DFT results

Q: What does PBEsol give for Cd3Pt3Sn2 (Pm) (-3% biaxial strain in the (001) plane)?
A: The lattice constant a is 5.531 Å, the lattice constant b is 4.191 Å, the density is 12.61 g/cm³, the mean distance to the nearest neighbour is 2.691 Å, the shortest distance from Pt to its first shell of neighbours is 2.622 Å and the strain normal to the (001) plane is 6.040 %.